Calculated properties

Compound; Symmetry; System; Functional; Remark; Theoretical E_gap [eV]; experiment
Al2WO6; P-31m; pressure: 5 GPa; HSE06; -; 3.85; -
Ga5AlN6; P31m; -; HSEsol; -; 3.56; -
In6As5N; P31m; (10-10)-plane biaxial strain: +1%; BEEF-vdW; -; 0.00; -
Ti5AlC2; P-6m2; -; HSE12s; -; 0.00; -
In3SbS3; Cm; -; HSE06; -; 0.64; -
Ga4PAsSb2; R3m; pressure: 6 GPa; HISS; doubtful; 0.68; -
Cd3ZnTe4; Amm2; +3% uniaxial strain along [100], other dimensions held; r2SCAN; -; 1.05; -
Hf6PtAl2; P-62m; pressure: 2 GPa; OFR2; -; 0.00; -
In3AlN3P; P3m1; -; HISS+SOC; -; 0.00; -
Na2PbGeSe4; Cm; (010)-plane biaxial strain: +0.75%; LC-ωPBE; -; 6.80; -
Hf2TiZr6Ag3; Cmmm; +3% biaxial strain in the (001) plane, other dimensions held; HSE06; -; 0.00; -
TiNi2Al; Fm-3m; -; LDA; -; 0.00; band gap 0 eV (Heusler, a metal, no gap)